{"compound": "SmBi2O4Cl", "space_group": "P4/mmm", "method": "SOGGA", "ΔHf [eV atom⁻¹]": -2.0}